DFT results

Compound	Symmetry	System	Method	Remark	Result
rhodium fluoride RhF$_{3}$	R$\bar{3}$c	-	rev-vdW-DF2	-	shortest F-F distance 2.797 Å; shortest F-Rh distance 1.994 Å
glassy In$_{2}$O$_{3}$	-	O atom (neighbours In at 2.12 Å (which has 6 O), In at 2.12 Å (5 O), In at 2.19 Å (5 O)), melt-quench model no. 1, without defects, 1 eV smearing, energy calibration from the experimental ZnO peak position	LAK with a full core hole on r²SCAN geometries	such values missed their lab check; a learned potential made the glass	onset of the O K-edge absorption (where the cross-section reaches 0.25 Mb) 531.21 eV; centroid of the O K-edge absorption (over 528 to 548 eV) 538.05 eV; peak energy of the O K-edge absorption (1st of 3 peaks) 533.2 eV; peak energy of the O K-edge absorption (2nd of 3 peaks) 537.2 eV; peak energy of the O K-edge absorption (3rd of 3 peaks) 545.0 eV
conversion of SiF$_{3}$(NHSiH$_{3}$) and NH$_{3}$ to SiH$_{3}$(NH$_{2}$) and SiF$_{3}$(NH$_{2}$) in an aqueous medium	-	solutes in molecular (undissociated) form, 1 M in pure water, implicit solvation only	ωB97M-V/SMD//B3LYP-D4	checked against only a few measurements	Gibbs energy of reaction at 25 °C 0.7 kJ/mol; electronic energy of reaction 8.7 kJ/mol
*CH$_{4}$ → *CH$_{3}$ + *H over Ru(10$\bar{1}$1)	-	-	optB88-vdW//rev-vdW-DF2	the same calculation in rev-vdW-DF2 missed its lab check	activation barrier from the adsorbed reactant 0.63 eV; energy of the transition state relative to the gas-phase reactant 0.42 eV
α-cristobalite SiO2(101) with 4.9 single silanols per nm²	-	C atom (in C6H16MoN3; bonded to 3 H and N; one of 2 alike) of the adsorbed product of the step O-Mo(NtBu)2(NMe2)* → O-Mo(NtBu)(NMe2)(NH)* + Me2C=CH2 (earlier: Mo(NtBu)2(NMe2)2 binds at O-H and loses NMe2 as HNMe2), coverage 0.61 per nm²	PBEsol ΔSCF on r²SCAN+rVV10 geometries	its lab check passed, but had no case like this; the product may have lower forms	core-level C 1s binding energy (from the vacuum level of the adsorbate-free surface, calibrated to one measured line) 291.31 eV
TiSi$_{2}$O$_{6}$ with an amorphous structure	-	reaction Ti-O + H2O → Ti-OH + H-O of one molecule with one Ti-O bond, single 1.75 Å bond picked for low TS energy, attacked Ti 4-fold coordinated by O, leaving O 2-fold coordinated by Ti, bond angle at that O 99°	transition-state theory on r²SCAN+rVV10	not checked against measurements; a learned potential made the glass; other bonds change too; may be several orders of magnitude too high; the search is unsure in glasses with a metal; the attacked bond doesn't fully break; counted from a lower form of the glass; no tunnelling or back reaction	log10 of the rate per bond in s⁻¹ (in equilibrium with the gas at 1 bar, 25 °C) -1.8
C$_{2}$H$_{5}$* → CH$_{3}$CH* + H* on Al/Ni-terminated NiAl(110)	-	-	rev-vdW-DF2	this method missed its lab check	activation barrier from the adsorbed reactant 0.78 eV
gaseous FeBr2(CO)2	-	name: dibromodicarbonyliron	ωB97M-V//ωB97X-D3(BJ)	-	Fe 3d share of the orbital emptied by vertical ionization 89 %; C 2p share of the orbital emptied by vertical ionization 5 %; root-mean-square radius of the orbital emptied by vertical ionization 1.1 Å
the aqueous reaction H2O + [Si(OH)(BH3)(SiH3)2]⁻ → [Si(OH)2(BH3)(SiH3)]⁻ + SiH4	-	undissociated molecules at 1 mol/L in pure water, no explicit solvent	ωB97M-V/C-PCM//B3LYP-D4	checked against only a few measurements	Gibbs energy of reaction at 25 °C -104.9 kJ/mol
one Ga atom on free-standing graphene with a divacancy rebuilt as three pentagons and three heptagons	-	where it lands, in a periodic sheet of 70 atoms	r²SCAN+rVV10	-	work function (on the atom's side) 4.48 eV
TaF$_{5}$ on the bare (010) surface of orthorhombic NiSi (Pnma, b the shortest lattice parameter)	-	coverage 0.89 per nm², reacted: split into TaF4 (on Si) and F (on Si), 1 Ta-F bond opened	vdW-DF2	not checked against measurements; the thin slab distorts; counts from the monomer, though the vapour can be largely dimers; other products may be lower	reactive adsorption energy from the gas (negative if exothermic) -2.17 eV
post-reaction complex for the gas-phase ligand metathesis RuF5 + SiH2Cl2 → RuClF4 + SiH2ClF	-	on the quartet potential energy surface	PBE0-D3(BJ)//ωB97X-D3(BJ)	not checked against measurements	enthalpy at 298 K relative to the separated reactants -130.4 kJ/mol
gaseous WO⁺	-	quartet, cation of: tungsten monoxide	ωB97X-D3(BJ)	-	zero-point energy 0.072 eV; harmonic wavenumber 1164 cm-1
glassy InGaZnO$_{4}$	-	O atom (of a hydroxyl; neighbours Zn at 2.00 Å (which has 5 O), Zn at 2.07 Å (4 O), In at 2.16 Å (6 O); H at 0.994 Å; 0.99 Å from the defect) at interstitial H (charge +1; as a hydroxyl; nearest metals Zn at 2.3 Å, Zn at 2.4 Å, Zn at 2.5 Å, In at 2.5 Å and In at 2.7 Å), 1 eV line broadening, absolute energy scale set by the measured peak of ZnO	LAK with a full core hole on r²SCAN geometries	such values missed their lab check; a learned potential made the glass	onset of the O K-edge absorption (where the cross-section reaches 0.25 Mb) 534.07 eV; centroid of the O K-edge absorption (over 528 to 548 eV) 539.54 eV; peak energy of the O K-edge absorption (1st of 2 peaks) 536.8 eV; peak energy of the O K-edge absorption (2nd of 2 peaks) 539.8 eV
TS1 of Si-N scission by HF(aq) (silicon nitride modeled as the cluster Si(NH$_{2}$)F$_{2}$-NHSiH$_{3}$)	-	3 further explicit waters, etchant at 1 mol/L, associative path; at this point: Si-F forms and 4 H transfers	B3LYP-D4/C-PCM	-	Si-N distance (bond to the leaving group) 1.698 Å; magnitude of the imaginary frequency 169 cm-1; Si-F distance (forming bond) 2.369 Å; angle between the forming bond and the bond to the leaving group 80 degrees
gaseous AlH(NH3)	-	name: amminehydridoaluminium	ωB97M-V without VV10//ωB97X-D3(BJ)	not checked against measurements	mean static electronic polarizability 10.1 Å³